Calculated properties

hybrid DFT (HSE06) gives CaB2O4 (space group P63) a computed band-gap energy of 7.83 eV.